crystal  space group  case  method  remark  result
Ru2Si  Pnma  randomly placed Si vacancies, 6.2 per 100 lattice sites, or 19% of the Si sites  PBEsol  many defects may have changed form on relaxing; a cell changed shape, which a film might not allow; not fully relaxed  density 10.0 g/cm³; volume change from the perfect crystal with as many sites (uncertain by 0.5 points or more) -3.3 %
solid Hf2(dmap)2(OiPr)6  -  molecular crystal, space group P-1, 2 formula units per primitive cell, hypothetical packing copied from the Zr analogue, an ordered model of a disordered crystal  rev-vdW-DF2  -  density 1.666 g/cm³
solid In2(CH2SiMe3)4(OiPr)2 (CH2SiMe3 has SMILES C[Si](C)(C)[CH2-])  -  molecular crystal, space group P-1, 2 formula units per primitive cell  rev-vdW-DF2  -  density 1.341 g/cm³
TiAl3  I4/mmm, No. 139  random distribution of aluminum vacancies, D0_22 phase, defects on 16% of Al sites, or 12.0 per 100 total sites  PBEsol  the lattice partly rebuilt itself on relaxing; a cell changed shape, which a film might not allow; not fully relaxed  density 3.27 g/cm³; volume change from the perfect crystal with as many sites (uncertain by 0.5 points or more) -5.7 %
monoclinic (P21/c) HfO2 with La on 3.12% of the cation sites, Sc on 3.12% of the cation sites and compensating vacancies on 1.56% of the O sites  -  stress-free, one quasi-random Hf30LaScO63 cell  r2SCAN+rVV10  -  density 9.847 g/cm³; effective polar phonon frequency 338 cm-1
monoclinic ZrO2, space group P21/c, with Sc on 6.25% and Mo on 3.12% of cation sites  -  no applied stress, one SQS realization with cell contents Zr29Sc2MoO64  r2SCAN+rVV10  -  density 5.745 g/cm³; effective polar phonon frequency 346 cm-1
t-HfO2:Cd (P42/nmc) with 9.38% Cd on the cation sublattice and 4.69% charge-compensating V_O on the O sublattice  -  no applied stress, one SQS realization with cell contents Hf29Cd3O61  r2SCAN+rVV10  the tetragonal cell is distorted, and is tetragonal only on average  density 10.147 g/cm³; effective polar phonon frequency 236 cm-1
monoclinic (P21/c) Hf0.5Zr0.5O2 with Y on 12.5% and Ti on 6.25% of cation sites and compensating vacancies on 3.12% of O sites  -  no applied stress, one SQS realization with cell contents Hf13Zr13Y4Ti2O62  r2SCAN+rVV10  -  density 7.341 g/cm³; effective polar phonon frequency 330 cm-1
wurtzite-phase AlN in which 4.17% vacancies on the cation sublattice are compensated by 4.17% vacancies on the nitrogen sublattice  -  supercell of Al46N46, σij = 0 for all components  r2SCAN+rVV10  -  density 3.101 g/cm³; effective polar phonon frequency (perpendicular to c) 669 cm-1; effective polar phonon frequency (along c) 548 cm-1
TaN (amorphous)  -  spin-restricted  r2SCAN  not checked against measurements; a learned potential made the glass  density 13.41 g/cm³; density of states at the Fermi level 0.26 states/(eV atom)
boron-doped wurtzite Al0.67Sc0.33N (8.33% of cation sites)  -  (0001) film, 0% biaxial strain, one Al28Sc16B4N48 SQS  r2SCAN+rVV10  -  density 3.378 g/cm³; effective polar phonon frequency (perpendicular to c) 605 cm-1; effective polar phonon frequency (along c) 420 cm-1
solid In(C10H18NO2)2Cl (C10H18NO2 has SMILES CCOCCCN=C(C)C=C(C)[O-])  -  molecular crystal, P21/c symmetry, primitive-cell Z = 4, hypothetical structure with the Ga analogue as template  rev-vdW-DF2  -  density 1.470 g/cm³; lattice constant along the unique axis 14.159 Å
TiC  Fm-3m, No. 225  randomly distributed H_C substitutional defects, 6% of C sites, equivalent to 2.9 per 100 total lattice sites  PBEsol  -  density 4.95 g/cm³; volume change from the perfect crystal with as many sites (uncertain by 0.5 points or more) 0.1 %
solid Ti(C5Me5)2(NH2)  -  molecular solid, P21/c, 4 f.u. per primitive cell  rev-vdW-DF2  -  density 1.198 g/cm³; lattice constant along the unique axis 13.534 Å
polar orthorhombic (Pca21) HfO2 with Er on 6.25% of the cation sites and compensating vacancies on 1.56% of the O sites  -  (001) film at +2% biaxial strain, one quasi-random Hf30Er2O63 cell  r2SCAN+rVV10  -  density 10.101 g/cm³; effective polar phonon frequency 282 cm-1
solid C4H9F3Si (SMILES C[Si](C)(C)C(F)(F)F)  -  molecular solid, P21/m, 2 f.u. per primitive cell  rev-vdW-DF2  -  density 1.322 g/cm³; lattice constant along the unique axis 9.346 Å; lowest optical phonon wavenumber at Γ 36 cm-1
t-ZrO2:La (P42/nmc) with 6.25% La on the cation sublattice and 1.56% charge-compensating V_O on the O sublattice  -  polar-phase (001) in-plane lattice, ε∥ = -3%, this phase in its lowest-energy epitaxial orientation, single quasirandom Zr30La2O63 supercell  r2SCAN+rVV10  -  density 6.231 g/cm³; effective polar phonon frequency 221 cm-1
tetragonal (P42/nmc) HfO2 doped with 6.25 at.% Ce (cation basis)  -  polar-phase (001) in-plane lattice, ε∥ = -1%, this phase in its lowest-energy epitaxial orientation, single quasirandom Hf30Ce2O64 supercell  r2SCAN+rVV10  -  density 10.448 g/cm³; effective polar phonon frequency 174 cm-1
t-ZrO2:Al (P42/nmc) with 6.25% Al on the cation sublattice and 1.56% charge-compensating V_O on the O sublattice  -  polar-phase (111) in-plane lattice, ε∥ = -1%, this phase in its lowest-energy epitaxial orientation, single quasirandom Zr30Al2O63 supercell  r2SCAN+rVV10  -  density 5.905 g/cm³; effective polar phonon frequency 209 cm-1
PtSi  Pnma, No. 62  randomly distributed Pt_Si substitutional defects, 12% of Si sites, equivalent to 6.0 per 100 total lattice sites  PBEsol  the perfect host distorts too; a cell changed shape, which a film might not allow  density 13.5 g/cm³; volume change from the perfect crystal with as many sites (uncertain by 0.5 points or more) 0.5 %
P21/c Hf0.5Zr0.5O2 co-doped with 12.5% V on the cation sublattice and 6.25% N on the anion sublattice  -  no applied stress, one SQS realization with cell contents Hf14Zr14V4O60N4  r2SCAN+rVV10  -  density 7.513 g/cm³; effective polar phonon frequency 344 cm-1
wurtzite GaN with Mg on 16.7% of the cation sites and Ti on 16.7% of the cation sites  -  stress-free, one quasi-random Ga32Mg8Ti8N48 cell  r2SCAN+rVV10  -  density 5.153 g/cm³; effective polar phonon frequency (perpendicular to c) 544 cm-1; effective polar phonon frequency (along c) 502 cm-1
wurtzite AlN co-doped with Ca (16.7% of cation sites) and Si (16.7% of cation sites)  -  (0001) film, -3% biaxial strain, one Al32Ca8Si8N48 SQS  r2SCAN+rVV10  -  density 3.373 g/cm³; effective polar phonon frequency (perpendicular to c) 633 cm-1; effective polar phonon frequency (along c) 542 cm-1
polar orthorhombic (Pca21) Hf0.5Zr0.5O2 with Nd on 18.8% of the cation sites and compensating vacancies on 4.69% of the O sites  -  stress-free, one quasi-random Hf13Zr13Nd6O61 cell  r2SCAN+rVV10  the polar phase is strongly distorted  density 7.923 g/cm³; effective polar phonon frequency 268 cm-1